Compound & Space group & Case & Theory & Volume per atom [Å3/atom] \\
\hline
Cd$_4$Hg$_3$SeTe$_6$ & R3m & - & PET-MAD-S 1.6 (machine-learned potential) & 34.4 \\
HgZnSSe & R3m & under 4 GPa & DFT (PBE) & 23.5 \\
BaAl$_2$SnO$_6$ & R32 & - & DFT (PBE) & 11.5 \\
BaSrTi2O6 & P4/mmm & -2.4% uniaxial strain along [100] & PET-OMAD-S (machine-learned potential) & 12.0 \\